Within rVV10, a zincblende indium monobismuthide(110) slab (14.2 Å thick) (remark: doubtful: it includes the strain energy of another functional's geometry) is found to have an E_surf of 0.38 J/m2.

an ordered W0.5Mo0.5(010) slab [Cmmm, orthorhombic] (9.0 Å thick) was studied in DFT (PBE), where its E_surf equals 3.04 J/m2.

a L12 PdAu3(111) slab (4.7 Å thick) was studied in DFT (PBE) (remark: doubtful: the reference from which the result counts may be unsound), where its E_surf equals 0.92 J/m2.

an ordered Cd0.5Zn0.5Se0.5Te0.5(11-20) slab [R3m, rhombohedral] (8.6 Å thick) was studied in DFT (PBE) (remark: doubtful: it includes the strain energy of another functional's geometry), where its E_surf equals 0.24 J/m2.

a rocksalt silver(I) chloride(001) slab [Fm-3m, cubic] (5.4 Å thick) was studied in r2SCAN meta-GGA (remark: doubtful: it includes the strain energy of another functional's geometry), where its E_surf equals 0.17 J/m2.

The (001) surface of RhCu2 [I4/mmm] (21.8 Å film) was studied in DFT (PBE), where its E_surf equals 1.53 J/m2.

The (110) surface of GdYN2 [P4/mmm] (4.9 Å film) was studied in SevenNet-0 (machine-learned potential), where its E_surf equals 0.81 J/m2.

an indium sesquioxide(010) slab [Pbcn, orthorhombic] (8.4 Å thick) was studied in MACE-MPA-0 (machine-learned potential), where its E_surf equals 1.28 J/m2.

Within PET-OMat-S (machine-learned potential), a tantalum tetratelluride(110) slab [P4/mcc, tetragonal] (9.2 Å thick) is found to have an E_surf of 0.11 J/m2.

The (100) surface of NaMgAs [P4/nmm] (10.9 Å film) was studied in PET-OMAD-S (machine-learned potential), where its E_surf equals 0.63 J/m2.

Within optB88-vdW, the (010) surface of HfO2 [P21212] (10.3 Å film) is found to have an E_surf of 3.12 J/m2.

Within DFT (PBE), a MnRuP2(001) slab [P21/m, monoclinic] (18.0 Å thick) (remark: doubtful: it includes the strain energy of another functional's geometry) is found to have an E_surf of 2.04 J/m2.

The (010) surface of CoNiGeSi [Pmc21] (5.9 Å film) was studied in AM05 (remark: doubtful: it includes the strain energy of another functional's geometry), where its E_surf equals 2.33 J/m2.

a Ta3Ge5Si(001) slab [C2, monoclinic] (20.3 Å thick) was studied in r2SCAN meta-GGA (remark: doubtful: it includes the strain energy of another functional's geometry), where its E_surf equals 1.83 J/m2.

The (100) surface of Cd2HgSSe2 [Imm2] (8.5 Å film) was studied in r2SCAN meta-GGA (remark: doubtful: it includes the strain energy of another functional's geometry), where its E_surf equals 0.31 J/m2.

a TiNiSi2(100) slab [Pmn21, orthorhombic] (7.6 Å thick) was studied in DFT-LDA (remark: doubtful: it includes the strain energy of another functional's geometry), where its E_surf equals 1.80 J/m2.

a NiTeSe(11-20) slab [P3m1, trigonal] (5.6 Å thick) was studied in WC (remark: doubtful: it includes the strain energy of another functional's geometry), where its E_surf equals 0.73 J/m2.

a gallium bismide(001) slab [P4/nmm, tetragonal] (18.8 Å thick) was studied in DFT (PBEsol), where its E_surf equals 0.29 J/m2.

Within MACE-MPA-0 (machine-learned potential), an ordered Mg0.2Cd0.8Se0.4Te0.6(100) slab [I-4m2, tetragonal] (6.7 Å thick) is found to have an E_surf of 0.24 J/m2.

Within DFT (PBE), the (11-20) surface of PbGeCSi [R3m] (5.7 Å film) (remark: doubtful: it includes the strain energy of another functional's geometry) is found to have an E_surf of 0.90 J/m2.

Within r2SCAN meta-GGA, a CuAl3(010) slab [C2/m, monoclinic] (5.6 Å thick) is found to have an E_surf of 1.07 J/m2.

Within DFT (PBE), a zincblende zinc telluride(110) slab (6.6 Å thick) is found to have an E_surf of 0.26 J/m2. Measurements on it find a surface energy of 0.56 J/m² ((110) face, fracture energy, fracture experiments).

a caesium hexafluoroantimonate(11-20) slab [R-3, rhombohedral] (11.3 Å thick) was studied in DFT-LDA, where its E_surf equals 0.15 J/m2.

a perovskite barium zirconium trisulfide(001) slab [Pnma, orthorhombic] (3.5 Å thick) was studied in MACE-MPA-0 (machine-learned potential), where its E_surf equals 0.72 J/m2.

Within PET-OMat-S (machine-learned potential), an ordered Sn0.5Ge0.5S0.5Se0.5(11-20) slab [R3m, rhombohedral] (4.0 Å thick) is found to have an E_surf of 0.13 J/m2.

Within PET-OMat-S (machine-learned potential), the (110) surface of CsCl-type CoSi [Pm-3m] (5.8 Å film) is found to have an E_surf of 0.85 J/m2.

Within MACE-MPA-0 (machine-learned potential), a RhNi2Al3(001) slab [C2/m, monoclinic] (18.7 Å thick) is found to have an E_surf of 1.46 J/m2.

The (100) surface of IrNiSi2 [Pmn21] (3.5 Å film) was studied in DFT (PBE), where its E_surf equals 1.79 J/m2.

Within SevenNet-0 (machine-learned potential), a Sc5AlN6(100) slab [C2/m, monoclinic] (14.2 Å thick) is found to have an E_surf of 2.22 J/m2.

a β-tin(IV) nitride(0001) slab [P63/m, hexagonal] (5.2 Å thick) was studied in DFT-LDA (remark: doubtful: it includes the strain energy of another functional's geometry), where its E_surf equals 1.82 J/m2.

Within PET-OMAD-S (machine-learned potential), a Hf2CN(11-20) slab [R-3m, rhombohedral] (4.8 Å thick) is found to have an E_surf of 3.51 J/m2.

Within MACE-MPA-0 (machine-learned potential), an ordered Cd0.5Zn0.5O(11-20) slab [P3m1, trigonal] (10.1 Å thick) is found to have an E_surf of 0.58 J/m2.